Simulation summary

Crystal; Space group; Case; Functional; a [Å]; Unit-cell parameter b [Å]; Lattice parameter c [Å]; D_calc [g/cm³]; Mean NN distance [Å]; Distance from oxygen to the closest atom in its first coordination shell [Å]; observed
ZrTiO4; Cm; +3% biaxial strain in the (001) plane; DFT (PBEsol); 13.04; 4.011; 9.005; 4.121; 1.910; 1.761; unstrained ZrTiO4 (orthorhombic, Pbcn): density 5.15 g/cm³ (theoretical density from unit cell)